Crystal; Symmetry; Functional; Remark; Result; experiment
RbBaF6; Pm-3; HSE06 hybrid DFT; -; calculated E_gap 4.41 eV; -
PmGaTeO6; P-31c; r2SCAN shifted to the HSE06 gap; 4f levels left out; "photon energy at which the direct absorption coefficient reaches 1 μm⁻¹ 5.64 eV; calculated energy difference ΔE (absorption onset minus band gap) 0.36 eV; photon energy at which the direct absorption coefficient reaches 10 μm⁻¹ 6.04 eV; absorption coefficient at 589 nm from direct transitions 0.00 per μm; photovoltaic efficiency limit of a 0.5 μm film from direct optical transitions 0.0 %"; -
Ba3P2 (barium phosphide); I-42d; r2SCAN+rVV10; -; "Ba 5p electron count per atom (filled states) 6.0; barium 5p band centre (filled states only, valence band top at zero) -13.11 eV; P 3p electron count per atom (filled states) 4.9; phosphorus 3p band centre (filled states only, valence band top at zero) -0.90 eV"; -
HfTiV2Ge2; I4mm; r2SCAN meta-GGA; -; "Hf 5d electron count per atom (filled states) 3.2; Hf 5d-band center vs. E_F (occupied states) -2.26 eV; Ti 3d electron count per atom (filled states) 2.9; Ti 3d-band center vs. E_F (occupied states) -1.49 eV; V 3d electron count per atom (filled states) 4.0; V 3d-band center vs. E_F (occupied states) -1.61 eV"; -
Fe3Rh; Immm; r2SCAN meta-GGA; -; "J_s 2.23 T; spin polarisation at the Fermi level -36 %"; Fe0.75Rh0.25 (alloy): saturation moment per atom 2.39 μB (0 K)
SrAu2Ga5; C2/m; r2SCAN meta-GGA; -; N(E_F) 0.28 per eV per atom; -
YAuAs2; Cmce; r2SCAN meta-GGA; -; "partial DOS of Y 4d states at E_F per eV and Y atom 0.096; partial DOS of Au 5d states at E_F per eV and Au atom 0.041; partial DOS of As 4s states at E_F per eV and As atom 0.017; partial DOS of As 4p states at E_F per eV and As atom 0.20"; -
YbAg2Sn; Fm-3m; r2SCAN meta-GGA; -; enthalpy of formation -0.37 eV atom⁻¹; -
C6H6Cl2N2Pt; P2_1/c; r2SCAN+rVV10; -; calculated direct band gap with SOC 1.83 eV; -
Tl2OsI2Br4; C2/m; r2SCAN+rVV10; -; "electron effective mass at 9° from the c axis 1.1 mₑ; m_e* along b 2.2 mₑ; electron effective mass at 9° from the normal to the bc plane 2.6 mₑ"; -
RbAgYCl5; C2/c; r2SCAN+rVV10; -; average volume per atom 29.7 A^3/atom; -
Ca2Pd5Sn; I4mm; r2SCAN meta-GGA; -; "average QTAIM charge of Ca 1.33 e; average QTAIM charge of Pd -0.57 e; average QTAIM charge of Sn 0.21 e"; -
C12H8CuN6O7; C2/c; r2SCAN+rVV10; -; "average atomic basin volume of copper from Bader analysis 9.9 Å³; average atomic basin volume of carbon from Bader analysis 9.7 Å³; average atomic basin volume of oxygen from Bader analysis 15.0 Å³; average atomic basin volume of nitrogen from Bader analysis 10.5 Å³; average atomic basin volume of hydrogen from Bader analysis 5.8 Å³"; -
Eu2SBr2; R-3m; r2SCAN+rVV10; -; J_s 1.07 T; -
CsZnBP2O8; P-1; r2SCAN meta-GGA; -; "Zn NQCC (absolute value) 5.19 MHz; highest-frequency Zn NQR line 1.54 MHz; V_zz at the B nucleus 0.135 ×10²¹ V/m²; η_Q(B) 0.55; B NQCC (absolute value) 0.133 MHz; highest-frequency B NQR line 0.070 MHz"; -
MnZn15; P-6m2; r2SCAN meta-GGA; -; "Mn 3d electron count per atom (filled states) 5.9; Mn 3d-band center vs. E_F (occupied states) -2.95 eV; Zn 3d electron count per atom (filled states) 10; Zn 3d-band center vs. E_F (occupied states) -8.12 eV"; -
CaRh4In8; I4/mmm; r2SCAN meta-GGA; -; "second-order elastic constant C11 188 GPa; second-order elastic constant C12 81.0 GPa; second-order elastic constant C13 65.3 GPa; second-order elastic constant C33 184 GPa; second-order elastic constant C44 40.5 GPa; second-order elastic constant C66 38.7 GPa"; -
AgTaP2O6(P2O7); P2_12_12_1; r2SCAN meta-GGA; -; energy separation between the two highest valence bands 0.00 eV; -
ScPd2Au6; C2/m; r2SCAN meta-GGA; -; calculated E_gap 0.00 eV; -
KBr·H2O; Pmma; r2SCAN+rVV10 shifted to the HSE06 gap; -; "photon energy at which the direct absorption coefficient reaches 1 μm⁻¹ 5.79 eV; calculated energy difference ΔE (absorption onset minus band gap) 0.08 eV; photon energy at which the direct absorption coefficient reaches 10 μm⁻¹ 6.54 eV; absorption coefficient at 589 nm from direct transitions 0.00 per μm; photovoltaic efficiency limit of a 0.5 μm film from direct optical transitions 0.0 %"; -
Ni2RhCu; P4/mmm; r2SCAN meta-GGA; -; "average atomic basin volume of nickel from Bader analysis 10.8 Å³; average atomic basin volume of rhodium from Bader analysis 14.0 Å³; average atomic basin volume of copper from Bader analysis 11.2 Å³"; -
Sr4SbAs; P4/mmm; r2SCAN+rVV10; -; "interband part of Im ε(ω) at a photon energy of 0.5 eV 1.9; interband part of Im ε(ω) at a photon energy of 0.75 eV 0.82; interband part of Im ε(ω) at a photon energy of 1 eV 0.35; interband part of Im ε(ω) at a photon energy of 1.25 eV 1.1; interband part of Im ε(ω) at a photon energy of 1.5 eV 2.3; interband part of Im ε(ω) at a photon energy of 2 eV 2.8"; -
Ba3Mg2Zn4; C2/m; r2SCAN meta-GGA; -; "interband part of Im ε(ω) at a photon energy of 0.5 eV 76; interband part of Im ε(ω) at a photon energy of 0.75 eV 56; interband part of Im ε(ω) at a photon energy of 1 eV 35; interband part of Im ε(ω) at a photon energy of 1.25 eV 21; interband part of Im ε(ω) at a photon energy of 1.5 eV 13; interband part of Im ε(ω) at a photon energy of 2 eV 7.6"; -
AgMg2InS4; I-42m; r2SCAN meta-GGA; -; "in-plane (ab) electron effective mass 0.25 mₑ; electron effective mass along the c axis 0.27 mₑ"; -